Computed values

Compound; Symmetry; Case; Method; Remark; ΔH_f [eV per atom]
Li5CaZn5Sn; Cm; -; PBEsol; -; -0.2
V5Ru6Zn; Cmmm; -; r2SCAN+SOC; -; -0.3
SrZn2InGa; I4mm; -; PET-OMat-S (machine-learned potential); -; -0.3
CaSnZnCdO4; Pm; -; SOGGA; -; -1.6
V2ZnHg3Ga2; Fmmm; -; r2SCAN+SOC; -; 0.2
La3Pd2CuAl3; P-62m; -; r2SCAN+SOC; doubtful: it includes the strain energy of another functional's geometry; -0.7
ZrNb2N; P4/nmm; -; LDA; doubtful: it includes the strain energy of another functional's geometry; -1.0
Ba4SnP; P4/mmm; -; MACE-MPA-0 (machine-learned potential); -; -0.7
Pd9ZnBi2; P4/mmm; -; HSE06; -; -0.5
NbNi2; P63/mmc; -; r2SCAN; -; -0.2
HfNbSn2S8; Pm; -; rVV10; -; -0.9
TiSnTaS6; Cm; sheet, 1 layer; rev-vdW-DF2; doubtful: it includes the strain energy of another functional's geometry; -0.9